DFT results

bare W(110), surface W atom (bonded to H and 10 W, and to C and Mo of the adsorbate; 0.1 Å above the adsorbate-free surface's top heavy atom) beside intact adsorbed Mo(C6H6)2, coverage 0.88 per nm² by PBEsol ΔSCF on r²SCAN+rVV10 geometries (remark: its lab check passed, but had no case like this; partly dissociated, with a bond stretched by over 18%) -> W 4f7/2 binding energy (referenced to the Fermi level, calibrated to one measured line) 31.35 eV, W 4f7/2 CLS relative to the substrate component -0.04 eV